crystal  system  method  remark  result
the reaction HN(CH3)2* → N(CH3)2* + H* on Al-terminated γ-TiAl(110)  -  optB88-vdW//rev-vdW-DF2  not checked against measurements  reaction energy at infinite separation of the adsorbed species -0.42 eV
bare Mo(110)  reaction MoOCl4 → MoOCl3* + Cl* at a full inhibitor layer of ethanol (bound by EtOH → C2H5O* + ½ H2; 5.9 per nm²), less one molecule per cell,, 1.54 nm² cell  r2SCAN+rVV10  not checked against measurements; other bonds change too; the inhibitors move aside, over an unknown barrier; the reference layer relaxed to a lower form  reaction energy with the products still adsorbed, referenced to the separated reactants -4.96 eV
SiI(CH3)3* fragmentation step giving SiI(CH3)2* + CH3* on an Cu(111) slab  -  optB88-vdW//rev-vdW-DF2  not checked against measurements; an adsorbate has partly split  reaction energy at infinite separation of the adsorbed species 0.42 eV
the reaction CH2C(O)CHC(CH2)O* → CH2C(O)CHC(CH)O* + H* on Ru(0001) precovered with 3.9 O per nm²  1.02 nm² cell  RPBE//rev-vdW-DF2  not checked against measurements  reaction energy at infinite separation of the adsorbed species 1.15 eV
a-MoO3 surface (4.1 OH nm⁻²) representing the native oxide of molybdenum  reaction O-H* + Si(nPr)(OMe)3 → O-Si(nPr)(OMe)2* + MeOH (Si(nPr)(OMe)3 = trimethoxy(propyl)silane), simulation cell cross-section 1.46 nm²  HSE06-D3(BJ)//r2SCAN+rVV10  not checked against measurements; one patch of a glass that a learned potential made  reaction energy with the products still adsorbed, referenced to the separated reactants -0.91 eV; reaction energy including product desorption, relative to the separated reactants -0.59 eV; by-product desorption energy 0.32 eV
the reaction CHOH* → HCO* + H* on Ir(111)  -  RPBE//rev-vdW-DF2  not checked against measurements  reaction energy at infinite separation of the adsorbed species -0.14 eV
the reaction H2* + Cl* → HCl* + H* on Co/Si-terminated CoSi(100)  -  r2SCAN+rVV10//rev-vdW-DF2  not checked against measurements; the slab's lower magnetic state isn't used  reaction energy at infinite separation of the adsorbed species 1.26 eV
the reaction CH3CH2CH2* → CH3CHCH2* + H* on Si-terminated Mo3Si(110)  -  RPBE//rev-vdW-DF2  not checked against measurements  reaction energy at infinite separation of the adsorbed species 0.96 eV